First-principles data

| Formula | Theory | Remark | Result |
|---|---|---|---|
| a single Ru adatom on Cu(111) with Ga in a quarter of its top layer | RPBE | not checked against measurements; the added element's arrangement is assumed | lowest hopping diffusion barrier 0.106 eV; adatom–surface atom exchange barrier, Eex 0.456 eV |
| single palladium adatom on one pseudomorphic layer of Pd on Ru(0001) | GGA-PBEsol | not checked against measurements; the added element's arrangement is assumed | lowest hopping diffusion barrier 0.092 eV |